Calculated properties

HSE06+D3 run on Au4InSb4P8F47 (space group P1) finished: theoretical smallest direct band-gap energy E_g,dir = 2.94 eV, density = 3.92 g/cm^3
DFT-HSE06 run on IrO3 (space group Pnna) finished: theoretical smallest direct band-gap energy E_g,dir = 1.12 eV
DFT-HSE06 run on CoPS (space group P2_13) finished: theoretical smallest direct band-gap energy E_g,dir = 2.46 eV
DFT-r2SCAN run on Cu8SnS6 (space group Pmn21), no spin finished: theoretical smallest direct band-gap energy E_g,dir = 0.57 eV
r2SCAN+rVV10 run on Li2PbCdTe4 (space group Pmn2_1) finished: theoretical smallest direct band-gap energy E_g,dir = 0.66 eV
DFT-HSE06 run on ZrSnSeS2 (space group Pnma) finished: theoretical smallest direct band-gap energy E_g,dir = 1.25 eV
DFT-HSE06 run on HfSb2O7 (space group C2/c) finished: theoretical smallest direct band-gap energy E_g,dir = 3.40 eV, theoretical band gap in the presence of spin-orbit coupling = 3.38 eV
DFT-HSE06 run on ZnIn2GeN4 (space group Pc) finished: theoretical smallest direct band-gap energy E_g,dir = 1.63 eV, theoretical band gap in the presence of spin-orbit coupling = 1.63 eV
DFT-HSE06 run on Mg25Sn2As14 (space group P1) finished: theoretical smallest direct band-gap energy E_g,dir = 1.20 eV
DFT-HSE06 run on MgSc4Al6O16 (space group C2/m) finished: theoretical smallest direct band-gap energy E_g,dir = 6.21 eV
HSEsol run on Mg16Cd7Sb2Te23 (space group P1) finished: theoretical smallest direct band-gap energy E_g,dir = 2.10 eV, theoretical band gap in the presence of spin-orbit coupling = 1.77 eV, decomposition energy (negative if stable) = 36 meV per atom
DFT-r2SCAN run on Cd3Zn7Al4Se15 (space group P1), without spin polarization finished: theoretical smallest direct band-gap energy E_g,dir = 2.36 eV
DFT-HSE06 run on Ba3Sr3Sc2Ir2O12 (space group R32) finished: theoretical smallest direct band-gap energy E_g,dir = 3.67 eV, theoretical band gap in the presence of spin-orbit coupling = 3.51 eV
HSE06+D3 run on KW2O4F5 (space group C2/c) finished: theoretical smallest direct band-gap energy E_g,dir = 5.54 eV, theoretical band gap in the presence of spin-orbit coupling = 4.42 eV, density = 4.96 g/cm^3, decomposition energy (negative if stable) = 36 meV per atom
DFT-HSE06 run on SnGeSe2 (space group Pm) finished: theoretical smallest direct band-gap energy E_g,dir = 1.32 eV
DFT-HSE06 run on Ge7As6 (space group C2/m) finished: theoretical smallest direct band-gap energy E_g,dir = 1.65 eV, theoretical band gap in the presence of spin-orbit coupling = 1.59 eV
BEEF-vdW run on Ba3Ta6Si4O26 (space group P-62m) finished: theoretical smallest direct band-gap energy E_g,dir = 3.14 eV
DFT-r2SCAN run on Na2Co3Fe3Se6 (space group P3) finished: theoretical smallest direct band-gap energy E_g,dir = 0.13 eV
DFT-HSE06 run on Pb2TeF2 (space group I4/mmm) finished: theoretical smallest direct band-gap energy E_g,dir = 1.50 eV
DFT-HSE06 run on DyAlO3 perovskite (remark: 4f levels left out) finished: theoretical smallest direct band-gap energy E_g,dir = 7.46 eV, theoretical band gap in the presence of spin-orbit coupling = 7.40 eV
DFT-HSE06 run on Cu2ZnSnS4 (space group I-42m) finished: theoretical smallest direct band-gap energy E_g,dir = 1.26 eV, theoretical band gap in the presence of spin-orbit coupling = 1.25 eV, density = 4.52 g/cm^3, decomposition energy (negative if stable) = -15 meV per atom [measured: density = 4.567 g/cm³ (kesterite, powder, X-ray density, X-ray diffraction)]
DFT-HSE06 run on NaBaPdAlS4 (space group I-4) finished: theoretical smallest direct band-gap energy E_g,dir = 1.97 eV, theoretical band gap in the presence of spin-orbit coupling = 1.90 eV, density = 3.87 g/cm^3, decomposition energy (negative if stable) = 68 meV per atom
DFT-HSE06 run on Cr3(BO3)2 (space group Pnnm) finished: theoretical smallest direct band-gap energy E_g,dir = 3.74 eV, density = 4.05 g/cm^3, decomposition energy (negative if stable) = 83 meV per atom
DFT-HSE06 run on Na3Sr2SbO6 (space group Fddd) finished: theoretical smallest direct band-gap energy E_g,dir = 4.42 eV, theoretical band gap in the presence of spin-orbit coupling = 4.35 eV